Na6SbBi [P-6m2, hexagonal], +2% uniaxial strain along [0001] / revPBE / volume: 32.5 Å³/atom